DFT results

## Sn₂Pb₅Te₇ [#71], Immm order with 29% unlike pairs
r2SCAN meta-GGA results
energy relative to the Immm order with 48% unlike pairs: -0.357 meV/atom